Simulation summary

1. Ti5Ru6In [Immm]: r2SCAN meta-GGA real part of the dielectric function at 633 nm 22, Im(ε) at 633 nm 34
2. La2Pt15Au2 [R-3m]: r2SCAN meta-GGA real part of the dielectric function at 633 nm -6.4, Im(ε) at 633 nm 21